Computed values

Within GGA-PBE, VGaRb4F12 (P-3m1) (+1.5% [0001] uniaxial strain) (remark: doubtful) is found to have a hole effective mass mh* harmonically averaged over directions of 6.348 m_e.
Within DFT-LDA, MgCaCl4 (C2/m) (C2/m ordering, 50% unlike pairs) is found to have a hole effective mass mh* harmonically averaged over directions of 1.242 m_e.
Within GGA-PBEsol, TiO2 (Pnma) (+2.25% shear strain between [100] and [010]) is found to have a hole effective mass mh* harmonically averaged over directions of 2.981 m_e, an energy difference ΔE with respect to the unstrained lattice of 0.608 meV/atom and a tangential stress of 0.519 GPa. Experiment gives unstrained TiO2 (anatase, I41/amd) a hole mass of 0.8 m_e (298 K).
Within PBEsol+D3(BJ), w-boron nitride (-1.5% [0001] uniaxial strain) is found to have a hole effective mass mh* harmonically averaged over directions of 0.705 m_e, an energy difference ΔE with respect to the unstrained lattice of 4.730 meV/atom and an axial stress under uniaxial loading (tensile positive) of -16.82 GPa.
PZT 50/50 (Pb2ZrTiO6) (P4/mmm) (pressure: 2.5 GPa) was studied in DFT-LDA, where its hole effective mass mh* harmonically averaged over directions equals 0.413 m_e.
Within GGA-PBEsol, ZnCd6STe6 (Cm) (biaxial ε∥ = +1%, (100) plane) is found to have a hole effective mass mh* harmonically averaged over directions of 0.151 m_e, an energy difference ΔE with respect to the unstrained lattice of 1.272 meV/atom and an average in-plane normal stress (+ tensile, − compressive) of 0.749 GPa.
Within r2SCAN meta-GGA, TaSbO5 (Pm) is found to have a hole effective mass mh* harmonically averaged over directions of 2.071 m_e.
Within rev-vdW-DF2, ordered GaTe0.5Se0.5 (P3m1) (remark: doubtful: the gap is so narrow that the bands may be inverted) is found to have a hole effective mass mh* harmonically averaged over directions of 0.193 m_e.